First-principles data

[DFT (r2SCAN)] Rb3NbF6 (space group #2): saturation magnetic polarisation Js = 0.12 T